Calculated properties

When NaYZr2O6 (Amm2, No. 38) (at 6 GPa) is calculated with DFT-LDA, the calculated band gap is 3.24 eV. We ran HSE on a 2D sheet of Pt3S3Te2Se (strained -1% along both in-plane axes) and found that its calculated min. direct gap is 1.738 eV.